First-principles data

[r²SCAN] Ag₂Ba₅Bi (I4/mcm): states at Fermi level with spin-orbit coupling = 0.56 per eV per atom